{"compound": "Cl1 In1 O3 Ra2", "space_group": "P4/nmm", "method": "r²SCAN", "hole effective mass mh* in the (001) plane [mₑ]": 0.72}